Simulation summary

* NdMg2Ag in Fm-3m: r2SCAN real permittivity ε′ at 633 nm 3.2, imaginary part of the dielectric function at 633 nm 13
* GeHf in Cmcm, #63: r2SCAN real permittivity ε′ at 633 nm 3.3, imaginary part of the dielectric function at 633 nm 20
* CuPtSn₂Zn₃ in P6₃/mmc, #194: r2SCAN real permittivity ε′ at 633 nm -13, imaginary part of the dielectric function at 633 nm 31
* CsCl-type HoMg: r2SCAN real permittivity ε′ at 633 nm -2.4, imaginary part of the dielectric function at 633 nm 18
* Pd₂Pt₃Sc₄ in C2/m, #12: r2SCAN real permittivity ε′ at 633 nm -0.88, imaginary part of the dielectric function at 633 nm 12
* Cu₂In₃IrMg₃ in P-62m, #189: r2SCAN real permittivity ε′ at 633 nm -15, imaginary part of the dielectric function at 633 nm 24
* ScNb5C6 in C2/m: r2SCAN real permittivity ε′ at 633 nm 0.79, imaginary part of the dielectric function at 633 nm 9.0
* La₄PTe₃ in Cmmm, #65: r2SCAN+rVV10 real permittivity ε′ at 633 nm 3.3, imaginary part of the dielectric function at 633 nm 2.2